Calculated properties

We ran phonons at Γ and the response to a field (r2SCAN+rVV10) on ZnGaPS (R3m, #160) (temperature: 600, bands: hse06, carriers: electrons, doping: 19) and found that its DC dielectric constant specified in the AMSET settings is 9.9 and its polar phonon effective energy ħω_eff is 44 meV. When Ba2ZnSe3 (Pnma, #62) is calculated with phonons at Γ and the response to a field (r2SCAN+rVV10), the DC dielectric constant specified in the AMSET settings is 12.4 and the polar phonon effective energy ħω_eff is 22 meV. When silicon ditelluride (SiTe2) (C2/c, #15) (temperature: 600, bands: hse06, carriers: holes, doping: 19) is calculated with phonons at Γ and the response to a field (r2SCAN+rVV10), the DC dielectric constant specified in the AMSET settings is 11.1 and the polar phonon effective energy ħω_eff is 21 meV. When Ag2ZnSiO4 (Pc, #7) is calculated with phonons at Γ and the response to a field (r2SCAN), the DC dielectric constant specified in the AMSET settings is 9.5 and the polar phonon effective energy ħω_eff is 43 meV. We ran phonons at Γ and the response to a field (r2SCAN+rVV10) on Ga4Se3 (Pnnm) and found that its DC dielectric constant specified in the AMSET settings is 24.0 and its polar phonon effective energy ħω_eff is 18 meV. When Ba4In6O13 (Iba2) is calculated with phonons at Γ and the response to a field (r2SCAN), the DC dielectric constant specified in the AMSET settings is 17.3 and the polar phonon effective energy ħω_eff is 46 meV. We ran phonons at Γ and the response to a field (r2SCAN+rVV10) on Ag2AlBSe4 (I-4, #82) and found that its DC dielectric constant specified in the AMSET settings is 9.4 and its polar phonon effective energy ħω_eff is 23 meV. When SnGe4Te4Se (R3m) is calculated with phonons at Γ and the response to a field (r2SCAN+rVV10), the DC dielectric constant specified in the AMSET settings is 84.2 and the polar phonon effective energy ħω_eff is 19 meV. We ran phonons at Γ and the response to a field (r2SCAN+rVV10) on CsGaSe3 (P2_1/c, #14) and found that its DC dielectric constant specified in the AMSET settings is 8.1 and its polar phonon effective energy ħω_eff is 11 meV. We ran phonons at Γ and the response to a field (r2SCAN) on Al2MoO6 (P4_2/mnm, #136) and found that its DC dielectric constant specified in the AMSET settings is 25.1 and its polar phonon effective energy ħω_eff is 88 meV. When Mg2ZnSe2S (Cmc2_1, #36) is calculated with phonons at Γ and the response to a field (r2SCAN+rVV10), the DC dielectric constant specified in the AMSET settings is 7.4 and the polar phonon effective energy ħω_eff is 41 meV. When Na2MgGeTe4 (I-42m) is calculated with phonons at Γ and the response to a field (r2SCAN+rVV10), the DC dielectric constant specified in the AMSET settings is 15.2 and the polar phonon effective energy ħω_eff is 18 meV.